Computed values

compound, space group, functional, result
CsGeICl2, Cm, HSE06 hybrid DFT, calculated energy band gap 2.38 eV
MnSbClF4, "P-1, no. 2", r²SCAN+rVV10, volume 16.9 Å³/atom
KBe13, "Fm-3c, no. 226", r²SCAN+rVV10, ρ_calc 1.83 g/cm³; decomposition energy (negative if stable) 116 meV per atom; energy of cohesion 3.56 eV/atom; density of states at the Fermi level 0.13 per eV per atom
Ti2B2N, "R-3m, no. 166", DFT (PBE), ΔH_f -1.31 eV/atom
PdTeS, "P212121, no. 19", r²SCAN+rVV10, ΔH_f -0.31 eV/atom
Li2ReO4, "Cmce, no. 64", DFT (PBEsol), ΔH_f -1.88 eV/atom
rock-salt SnAs, "Fm-3m, no. 225", r2SCAN meta-GGA, volume 23.8 Å³/atom
K3Sn2I7, "I4/mmm, no. 139", r2SCAN meta-GGA, ΔH_f -1.05 eV/atom
Ni2NbSe3, "P21/m, no. 11", r²SCAN+rVV10, calculated energy band gap 0.00 eV
Re2Se3S, "P-1, no. 2", r²SCAN+rVV10, magnetic moment 0.00 μB per atom
LiGdCd2, "P4/mmm, no. 123", r2SCAN meta-GGA, ρ_calc 6.68 g/cm³; decomposition energy (negative if stable) 99 meV per atom; energy of cohesion 2.15 eV/atom; density of states at the Fermi level 0.65 per eV per atom
CsSbXeCl6, "F-43m, no. 216", r2SCAN meta-GGA, volume 45.4 Å³/atom